Simulation summary

Compound  Symmetry  Case  Method  Conductivity effective mass at an electron concentration of 10²⁰ cm⁻³ and 600 K [m_e]  (S²σ)_max for electron doping (CRTA, τ = 10 fs, T = 600 K) [μW/(cm K²)]  Maximum n-type power factor along the best axis at 600 K (τ = 10 fs) [μW/(cm K²)]  Transport effective mass of holes for p = 10²⁰ cm⁻³ at 600 K [m_e]  p-type PF_max (600 K, τ = 10 fs) [μW/(cm K²)]  p-type PF_max (best axis, 600 K, τ = 10 fs) [μW/(cm K²)]
Hg3O  C2/c  temperature: 600, doping: 20  r2SCAN with spin-orbit coupling  0.50  23.2  33.3  0.65  20.7  31.1